Computed values

According to transition-state theory on r2SCAN+rVV10, bis(ethylcyclopentadienyl)ruthenium adsorbed on a full inhibitor layer of butanethiol (bound by BuSH → C4H9S* + ½ H2; 5.9 per nm²) on clean Mo(110) (1.54 nm² cell, gas at 10 Pa) (remark: not checked against measurements; with estimated vibrations) has a log₁₀ of the equilibrium fractional surface coverage of the undissociated molecule at 250 °C, reactions excluded of -10.2. According to r2SCAN+rVV10, the reaction Al(HCOO)3* → Al vacancy + Al(HCOO)3(g) at a top Al atom (originally bonded to 4 F and 2 O) on amorphous form of AlOF (in a rebuilt form of the surface, 1.39 nm² cell) (remark: not checked against measurements; a state may be metastable; one site of one small amorphous model) has an energy required for desorption of the etch product of 5.45 eV. According to r2SCAN+rVV10, SOCl2 on clean RuAl(110) (coverage 1.00 per nm², intact) (remark: partly dissociated, with a bond stretched by over 18%; at best metastable, as a reacted form is lower in r2SCAN+rVV10) has an adsorbate charge state from Bader charge analysis (net charge, electron gain negative) of -1.24 e and an adsorbate-induced work function change of 0.37 eV. According to r2SCAN + dilute-defect thermodynamics, a V_Sc center in ScAl (space group Pm-3m, No. 221) (remark: not checked against measurements) has an effective energy of formation of the defect at low temperature, stoichiometric crystal of 0.69 eV. According to LAK on r2SCAN geometries, the 108 O atoms in non-crystalline In-Ga oxide of metal composition In:Ga = 1:2 (defect-free, quenched sample 1) (remark: such values missed their lab check; a learned potential made the glass) has an average absolute nuclear quadrupole coupling constant C_Q of ¹⁷O across all sites of 4.06 MHz, a magnitude of the ¹⁷O quadrupole coupling constant C_Q averaged over the 76 atoms with 3 metal nearest neighbors of 4.74 MHz and a magnitude of the ¹⁷O quadrupole coupling constant C_Q averaged over the 32 atoms with 4 metal nearest neighbors of 2.43 MHz. According to r²SCAN, an O atom (bonded to 3 In and 1 Ga; 2.60 Å from the defect) at an O vacancy holding one H (charge -1; as H on metal; the missing O was bonded to 3 In and 1 Ga; nearest metals Ga at 1.4 Å, In at 2.0 Å, In at 2.5 Å, In at 3.6 Å and Ga at 3.9 Å) in amorphous mixed oxide of indium, gallium and zinc in the atomic proportions 3:1:1 (remark: such values missed their lab check; a learned potential made the glass; metals trap two of the electrons, and in HSE06 such forms are almost never as stable as charge +1) has a ¹⁷O quadrupolar coupling constant C_Q of -2.78 MHz and a quadrupole asymmetry parameter η of 0.45. At the PBE0-D3(BJ)//ωB97X-D3(BJ) level, the gas-phase reaction CH3CH2SH + Si(OCH3)(OSiH3)3 → Si(OH)(OSiH3)3 + CH3CH2SCH3 (second reactant: a molecular model of a methoxy group; surface modeled: silica) (remark: not checked against measurements) shows a molar reaction enthalpy ΔrH at T = 298 K of -45.7 kJ mol⁻¹. At the harmonic transition-state theory on optB88-vdW//rev-vdW-DF2 level, the dissociation step BO(a) → B(a) + O(a) on TiAl(110) (γ phase, Al termination) (remark: the same calculation in rev-vdW-DF2 missed its lab check on barriers) shows a log10 of the forward rate constant in s⁻¹ at 200 °C of 3.4, a log10 of the forward rate constant in s⁻¹ at 300 °C of 5.0, a log10 of the forward rate constant in s⁻¹ at 400 °C of 6.1 and a log10 of the reverse rate constant in s⁻¹ at 300 °C, per site at unit coverages of 2.1. At the PBE0-D3(BJ)//ωB97X-D3(BJ) level, the gas-phase dissociative electron attachment e⁻ + TaF3(OH) → TaF3 + OH⁻ (remark: not checked against measurements) shows a thermochemical onset at 0 K of 3.17 eV. According to rev-vdW-DF2, N substituting for one Al atom at a depth of 2.1 Å in Al/Ni-terminated NiAl(110) (N relaxes off the site) (remark: this method missed its lab check on pure metals; metastable, as the impurity lies lower away from the site) has a reaction energy of N-for-Al substitution by NH3 gas, with 3/2 H2(g) and solid Al as by-products of 3.63 eV and a solute segregation energy (zero at the corresponding site 4.2 Å deep, negative where this site is more stable) of -0.54 eV. At the HSE06 on r2SCAN+rVV10 geometries level, tetragonal (P42/nmc) HfO2 with Ca on 6.25% of the cation sites and compensating vacancies on 3.12% of the O sites (stress-free, one quasi-random Hf30Ca2O62 cell) (remark: not checked against measurements; the tetragonal cell is distorted, and is tetragonal only on average) shows a highest occupied energy level vs. that of the polar Pca2_1 polymorph, aligned on the anions of 0.01 eV and an E_CBM − E_CBM(polar Pca21 phase), aligned at the anions of 0.72 eV. According to HSE06 on r2SCAN+rVV10 geometries, zincblende ZnO with 25% Cd cation substitution (stress-free, one quasi-random Zn36Cd12O48 cell) (remark: this method missed its lab check) has a calculated energy gap (counting any defect levels) of 1.88 eV. According to B2GP-PLYP-D3(BJ)//ωB97X-D3(BJ), gaseous ReOBr⁻ (doublet, anion of: bromooxorhenium) has a quartet-state electronic energy with respect to the doublet state of 0.36 eV. At the r²SCAN level, a free-standing (100) nanofilm (thickness 0.71 nm) of cobalt disilicide (CoSi2) (space group Fm-3m, No. 225) (5 atomic layers, both faces Si-terminated, with 7.1 Cl atoms/nm² adsorbed in an ordered layer on the top face) shows a Cl height above the topmost atom of the film of 2.03 angstrom and a closest contact distance from adsorbed chlorine to any silicon atom of 2.09 angstrom. At the HSE06-D3(BJ)//r2SCAN+rVV10 with a ωB97M-V cluster correction level, the etch step (*O)SiCl3 + HCl(g) + H2O(g) → *OH + H2O(g) + SiCl4(g) (HCl breaking the last Si-O back bond, with H2O as the proton's relay; once the site has reacted with 1 HCl) on hydroxylated α-quartz SiO2(0001) (9.7 geminal silanols/nm²) (1.44 nm² cell) (remark: r2SCAN+rVV10 missed its lab check on barriers) shows a saddle-point energy relative to the separated-reactant asymptote of 0.44 eV, a reverse activation barrier measured from an intermediate state of 1.82 eV and an overall activation barrier including desorption (largest uphill energy difference from any state to a later one) of 1.50 eV. According to binary-encounter-Bethe (BEB) theory on Hartree-Fock orbitals with an ωB97M-V threshold, gaseous CoCp(NH3) (name: ammine(cyclopentadienyl)cobalt) (remark: not checked against measurements; Hartree-Fock's electronic state may differ from DFT's) has a peak electron-impact total ionization cross section (TICS) of 16.6 Å² and an electron energy at the ionization cross section maximum of 76 eV. According to ωB97M-V/SMD//B3LYP-D4 with no outer waters, the [Hf(C2H3O2)(OH)3(H2O)2] species in an aqueous medium (distorted octahedral, singlet, ligand bound by 1 carboxyl O; ligand, in any protonation state: acetate) has a Hf–O(carboxyl) Wiberg bond index of 0.49, a minimum hafnium–hydroxide Wiberg bond index of 0.83, a highest Wiberg bond index (WBI) between Hf and a hydroxide ligand of 0.86, a lowest Hf–O(H2O) WBI of 0.28 and a max. WBI(Hf–OH2) of 0.33. According to PBEsol ΔSCF on r2SCAN geometries, the P_Ge–V_Ge center in diamond-cubic germanium (at the measured lattice, charge -3, atom: P with 3 Ge at 2.38 to 2.39 Å, part of the defect) (remark: such values missed their lab check, which had only other elements; one k-point can split like atoms by about 0.3 eV; less sure, as charge may have moved towards the hole) has a P 2p binding energy minus that of phosphorus substituting for germanium in charge state +1 of -1.44 eV. According to r2SCAN with HSE06 band edges, an As_O center in zircon-type ZrSiO4 (remark: a further charge may be stable; this method missed its lab check) has an upper limit of the stable charge-state range of 5 e and a minimum stable charge q_min of -1 e. According to HSE06 on r2SCAN geometries, GaAs (space group F-43m) doped with 6.9×10²⁰ cm⁻³ Si occupying 3.12% of the As sublattice (periodic array of neutral dopants, at the undoped r2SCAN lattice, no spin-orbit coupling) (remark: not checked against measurements) has an impurity scattering potential for holes (rms matrix element times cell volume) at q = 0.55 Å⁻¹ and 0.27 eV from the valence band edge of 62 eV Å³. At the optB88-vdW//rev-vdW-DF2 level, the elementary step CH2CH2OH* + * → CHCH2OH* + H* on Ir(111) (remark: the same calculation in rev-vdW-DF2 missed its lab check) shows an intrinsic activation energy of the surface step, from the adsorbed reactant of 0.56 eV. At the transition-state theory on ωB97M-V//r2SCAN+rVV10 level, the reaction O-H* + MoO2Br2 → O-MoO2Br* + HBr at a full inhibitor layer of acetic acid (bound by AcOH + OH* → C2H3O2* + H2O; 5.4 per nm²) on amorphous Al2O3 film surface with an areal OH density of 7.2/nm² (1.11 nm² cell, gas at 10 Pa) (remark: not checked against measurements; one patch of a glass that a learned potential made; the reference layer relaxed to a lower form; the slab has a lower form; with estimated vibrations) shows an Arrhenius activation energy of the reaction from the adsorbed state at 400 °C of 1.98 eV, a log10(k/s⁻¹) from the adsorbed state at 400 °C of -1.6 and a log10 γ (γ = reaction probability per collision) at 400 °C of -11.4. At the r2SCAN+rVV10 level, the reaction Si-H* + SiH2Cl2 → Si-Cl* + SiH3Cl on Si0.5Ge0.5(100)-(2×1), with one H on each dimer atom (1.22 nm² cell) (remark: not checked against measurements; one random arrangement of the alloy) shows a reaction energy from the separated reactants to the adsorbed products of -0.23 eV, a reaction energy including product desorption, relative to the separated reactants of 0.02 eV and a by-product desorption energy of 0.25 eV. At the PBE0-D3(BJ) level, the gas-phase reaction GeHBr3 → GeHBr2 + Br shows a Ge-Br bond distance to the departing ligand in the reactant complex of 2.281 angstrom, a total bond order to the leaving ligand (Wiberg-Mayer analysis) of 0.94, a relaxed force constant of the cleaved bond, before cleavage of 217 N/m, a net charge on the dissociating ligand in the undissociated reactant from Bader analysis of -0.43 e and a vertical bond dissociation energy, electronic energy only of 334 kJ mol⁻¹.